Simulation summary

BLYP predicts that MgCsRbCl4 (I4mm) (remark: doubtful: it includes the strain energy of another functional's geometry) has a formation enthalpy of -2.0 eV/atom.
DFT (r2SCAN) gives ZrNiF6 (Fm-3m) (+1.5% biaxial strain in the (001) plane) a net spin moment of 0.2 μB/atom.
PET-MAD-S 1.6 (machine-learned potential) gives Ti2MoAl3 (Cmmm) a min. optical phonon freq. at Γ (imag. as negative) of 196.9 cm-1.
r2SCAN+D3(BJ) predicts that HfS2Br2 (P-1) has a formation enthalpy of -1.5 eV/atom.